Calculated properties

r²SCAN+rVV10 run on NiAs-type MgTe (P63/mmc), (10-11) surface (remark: perhaps lowered by a distortion) finished: γ_surf = 0.07 J m-2
r2SCAN run on Hf2V5Ni3 (Cmcm) (remark: the magnetic order is undecided) finished: maximum local magnetic moment = 1.23 μ_B, Js = 0.10 T, abs((N_↑ − N_↓)/(N_↑ + N_↓)) at EF = 15 %